First-principles data

RPBE gives the (307)[010] symmetric tilt grain boundary in WSi2 with the C11b structure (remark: not checked against measurements; the cut leaves faces that lie above the crystal's plain ones) a work of separation of 3.34 J/m².
PBEsol gives S substitutionals on Si sites at the (011) TB in C54 TiSi2 (solute density 0.88 per nm², axis labels chosen so that a < b < c) (remark: not checked against measurements; the solute's site lies off the boundary plane) a segregation energy from the same sort of site in bulk TiSi2 (negative if bound) (most stable site) of 0.07 eV.